Computed values

| Formula | System | Method | Remark | Vacuum level offset between the modified and unmodified surfaces (modified minus unmodified), referenced to the bulk-like region of the slab [eV] |
|---|---|---|---|---|
| Si(100)-(2×1):H (one H on each dimer atom) with 1.7 H per nm² replaced by F | surface unit cell of 1.18 nm² | r²SCAN+rVV10 | this method missed its lab check on level shifts | 0.39 |
| amorphous HfO2 with 6.7 OH/nm² after adsorption of 3.3 HCl/nm² | surface unit cell of 1.20 nm² | rev-vdW-DF2//r²SCAN+rVV10 | a rebuilt layer, which a real surface needn't reach; one patch of a glass that a learned potential made | 0.83 |